Simulation summary

Crystal, Space group, Case, Theory, Remark, Result, experiment
NiB, Cmcm, "(001) surface, 4.5 Å film", DFT-PBEsol, -, density of states within about 0.2 eV of the Fermi level 0.346 states/eV per atom, -
ordered In0.2Ga0.8As, "R3m, No. 160", "(11-20)-oriented surface, 8.1 Å thick", DFT-PBEsol, -, ionization potential 4.97 eV, -
Bi2SbTe3, "P3m1, No. 156", "neutral antimony-site vacancy (V_{Sb}) (site 2 of 2), 36-atom supercell", PBE+D3(BJ), doubtful, net spin moment of the cell 0.327 μB; largest spin moment on one atom 0.024 μB, -
indium monosulfide, "R3m, No. 160", "antimony on the sulfur site (Sb_{S}) (site 2 of 2), 1-in-14 replacement", DFT (LDA), -, calculated gap between filled and empty levels 0.000 eV, -
tungsten trisulphide, "P4/ncc, No. 130", "nanosheet, 3-layer-thick film", SCAN, -, electron affinity 4.86 eV, -
strontium sulphide, -, "(110) thin film, ca. 8 Å thick", optB88-vdW, -, ionization potential 4.40 eV, -
B2 CoAl, Pm-3m, -, PBE+D2, doubtful: it includes the strain energy of another functional's geometry, energy of formation -0.58 eV per atom, formation enthalpy = -26.4 kcal/mol (CsCl type)
Sn2TeSSe2, "P2/m, No. 10", "nanosheet, thickness 1 layer", r²SCAN+D3(BJ), -, calculated band gap 0.00 eV, -